{"compound": "interstitial H in the Si3N4/Si(001) interface region", "system": "1.3 Å into the amorphous Si3N4 from interface 2, bonded to 1 N at charge +1, bonded to 1 Si at charge -1", "method": "TASK", "remark": "one site in one model; shallow levels aren't counted; its depth differs with its charge", "equilibrium charge state at EF = E_VBM of Si [e]": 1, "thermodynamically stable charge state for EF at the Si CBM [e]": -1}
{"compound": "a Si dangling bond (backed by three Si) near the interface of Al-doped HfO2/SiO2 on Si(001)", "system": "0.7 Å into the Si from interface 4, the lower (001) face of Si against SiO2", "method": "r2SCAN", "remark": "one site in one model; shallow levels aren't counted", "equilibrium charge state at EF = E_VBM of Si [e]": 0.00, "thermodynamically stable charge state for EF at the Si CBM [e]": -1}
{"compound": "near-interfacial V_O (H added) in Si4O5N2/Si(001)", "system": "0.3 Å into the amorphous Si4O5N2 from interface 1", "method": "HISS", "remark": "one site in one model; shallow levels aren't counted; its depth differs with its charge", "equilibrium charge state at EF = E_VBM of Si [e]": 1, "thermodynamically stable charge state for EF at the Si CBM [e]": -1}
{"compound": "Si2N2O/Si(001) interface with a nearby nitrogen vacancy", "system": "3.2 Å into the amorphous Si2N2O from interface 2, at a site bonded to 3 Si", "method": "r2SCAN", "remark": "one site in one model; shallow levels aren't counted", "equilibrium charge state at EF = E_VBM of Si [e]": 1, "thermodynamically stable charge state for EF at the Si CBM [e]": -1}
{"compound": "Si vacancy with added 2 H near the interface of SiO2 on Si(001) (model 3)", "system": "3.4 Å into the Si from interface 1", "method": "HISS", "remark": "one site in one model; shallow levels aren't counted; includes a wider rearrangement of the stack", "equilibrium charge state at EF = E_VBM of Si [e]": 2, "thermodynamically stable charge state for EF at the Si CBM [e]": -1}
{"compound": "interstitial H near the interfaces of Hf0.5Zr0.5O2 over SiO2 on Si(001)", "system": "2.8 Å into the amorphous SiO2 from interface 3, the second interface of SiO2 with Hf0.5Zr0.5O2, bonded to 1 O at charge +1, bonded to 1 Si at charge -1", "method": "r2SCAN", "remark": "one site in one model; shallow levels aren't counted; includes a wider rearrangement of the stack", "equilibrium charge state at EF = E_VBM of Si [e]": 1, "thermodynamically stable charge state for EF at the Si CBM [e]": -1}
{"compound": "an O vacancy with added F near the interface of Al2O3 on Si(001)", "system": "0.2 Å into the amorphous Al2O3 from interface 1, the upper (001) face of Si against Al2O3", "method": "TASK", "remark": "one site in one model; shallow levels aren't counted", "equilibrium charge state at EF = E_VBM of Si [e]": 1, "thermodynamically stable charge state for EF at the Si CBM [e]": -1}
{"compound": "interstitial H near the interface of HfO2 on Si(001)", "system": "0.9 Å into the Si from interface 1, the upper (001) face of Si against HfO2, bonded to 1 O at charge +1, bonded to 1 Si at charge -1", "method": "TASK", "remark": "one site in one model; shallow levels aren't counted; its depth differs with its charge", "equilibrium charge state at EF = E_VBM of Si [e]": 1, "thermodynamically stable charge state for EF at the Si CBM [e]": -1}